First-principles data

| Formula | Symmetry | Case | Functional | Remark | Substitution energy [eV] |
|---|---|---|---|---|---|
| MoW2Te6 | P-6m2, hexagonal | Nb_Mo defect, sublattice concentration 1/4 | vdW-DF-cx | doubtful: it includes the strain energy of another functional's geometry | -0.59 |
| α-W2La2O9 | - | Se_W defect (5-fold site), sublattice concentration 1/4 | DFT-HSE06 | - | 6.14 |
| PtTe2 | P-3m1 | Ta substituting for Pt, 1 in 9 | DFT-PBEsol | - | 1.44 |
| Ti4AuC2As | P-6m2 | Cu substituting for Au, 1 in 4 | rMS-RPBEl | doubtful: it includes the strain energy of another functional's geometry | 1.04 |
| Ta3B2 | P4/mbm, tetragonal | Sb_Ta defect (12-fold site), sublattice concentration 1/18 | PET-OMat-S (machine-learned potential) | - | 3.08 |
| Hf3CaN4 | P63/mmc, hexagonal | Na_Ca defect, sublattice concentration 1/6 | PET-MAD-S 1.6 (machine-learned potential) | - | 1.04 |
| Co2Al3Si | Fd-3m | Pd substituting for Co, 1 in 8 | DFT-HSE06 | - | -0.10 |
| SiBiTe3 | - | Sn_Bi defect in a sheet, sublattice concentration 1/6 | DFT-PBEsol | - | 0.21 |
| Sc4C3 | I-43d, cubic | Ta_Sc defect, sublattice concentration 1/16 | DFT-PBEsol | doubtful | 0.75 |
| InIr2W | P4/mmm, tetragonal | Ag_In defect, sublattice concentration 1/8 | PET-OMat-S (machine-learned potential) | - | -0.03 |
| calcium scandate | I41/amd, tetragonal | Se_O defect, sublattice concentration 1/16 | DFT (LDA) | doubtful: it includes the strain energy of another functional's geometry | 4.42 |
| Ga5Fe | I4/mcm, tetragonal | Mn_Fe defect, sublattice concentration 1/8 | DFT-PBEsol | - | 0.24 |
| Mn2LaBaS5 | P4/mmm, tetragonal | P_S defect (site 2 of 2), sublattice concentration 1/20 | DFT-PBEsol | not the ground state | 1.77 |
| SrBa2Cl6 | P-62m, hexagonal | I_Cl defect (12-fold site), sublattice concentration 1/36 | DFT-HSE06 | - | 1.64 |
| CuInBrI3 | P1 | Cd substituting for In, 1 in 5 | DFT-r2SCAN | - | 0.69 |
| In3Pd2 | P-3m1, trigonal | Mn_Pd defect, sublattice concentration 1/12 | optB88-vdW | doubtful: it includes the strain energy of another functional's geometry | 1.66 |
| tungsten diarsenide | C2/m, monoclinic | Ga_W defect, sublattice concentration 1/12 | r2SCAN+SOC | doubtful: it includes the strain energy of another functional's geometry | 1.38 |
| AuTi3C | Cmcm, orthorhombic | N_C defect, sublattice concentration 1/6 | DFT-r2SCAN | - | -1.96 |
| Zn4ScCa | F-43m, cubic | Hg_Zn defect, sublattice concentration 1/16 | DFT-PBEsol | - | -0.09 |
| Os4YLa | F-43m, cubic | Zr_Y defect, sublattice concentration 1/4 | BLYP | doubtful: it includes the strain energy of another functional's geometry | 0.32 |
| SnZnCuAgTe4 | I-4, tetragonal | Au_Zn defect, sublattice concentration 1/5 | DFT-PBEsol | - | 0.78 |
| pilsenite (Bi4Te3) | R-3m | Cd substituting for Bi (3-fold site), 1 in 16 | DFT-r2SCAN | - | 1.03 |
| Ti3MgC | Pm-3m, cubic | Sn_Mg defect, sublattice concentration 1/8 | SG4 | doubtful: it includes the strain energy of another functional's geometry | -2.17 |
| ZrO2 | P42/nmc | Cd substituting for Zr, 1 in 16 | r2SCAN+D3(BJ)-ATM | - | 11.66 |
| Pd3S | Cmcm, orthorhombic | Bi_Pd defect (9-fold site), sublattice concentration 1/24 | DFT-r2SCAN | - | 0.97 |
| Rb2SiS3 | C2/m, monoclinic | Sr_Rb defect (5-fold site), sublattice concentration 1/12 | MS0 | doubtful: it includes the strain energy of another functional's geometry | 0.78 |
| ZrSnS2Se2 | Cm | Bi substituting for Sn (5-fold site), 1 in 4 | DFT-r2SCAN | - | 0.77 |
| beta-K2SO4-type barium orthosilicate | - | Rb_Ba defect (7-fold site), sublattice concentration 1/8 | SCAN | doubtful: it includes the strain energy of another functional's geometry | 5.14 |
| Ni4Ti3As4 | I-42m, tetragonal | P_As defect (site 2 of 2), sublattice concentration 1/12 | TM | doubtful: it includes the strain energy of another functional's geometry | -0.24 |
| galena (PbS) | Fm-3m | Y substituting for Pb, 1 in 16 | DFT-PBEsol | doubtful | -3.27 |
| Pt3Al | I4/mcm | Ni substituting for Pt (site 1 of 2), 1 in 24 | DFT-r2SCAN | - | 0.47 |
| Ga2ZnIr3 | P4/mmm, tetragonal | Ni_Zn defect, sublattice concentration 1/4 | BEEF-vdW | doubtful: it includes the strain energy of another functional's geometry | 0.86 |